Calculations on a (010) slab of Al3CuCoRh (Amm2, #38) (6.2 Å thick layer) with PBEsol+DMFT yield a largest lasting moment of a d shell in the paramagnet of 0.253 μB, a largest instantaneous moment of a d shell of 1.370 μB and a mass enhancement of the quasiparticles of 1.284. With PBEsol+DMFT, we obtain for a Zn substitutional on Al (next to 6 Al, 4 Fe and 4 Ni) in Al3NiFe2 (P4/mmm, #123) (1/12 substitution) a largest lasting moment of a d shell in the paramagnet of 0.592 μB and a largest instantaneous moment of a d shell of 1.734 μB.